Computed values

According to r2SCAN+rVV10, monoclinic ZrO2, space group P21/c, with Si on 3.12% and Sn on 3.12% of cation sites (0 GPa, Zr30SiSnO64 quasirandom supercell, single configuration) has an average dynamical charge of Si, Born (transverse) of 3.89 e, an average dynamical charge of Zr, Born (transverse) of 5.28 e, an average dynamical charge of Sn, Born (transverse) of 4.54 e and an average dynamical charge of O, Born (transverse) of -2.61 e.